First-principles data

Within r2SCAN+rVV10, Li2RhIr [P-6m2, hexagonal] is found to have a plasma frequency spread Δωp (max − min) of 8.02 eV.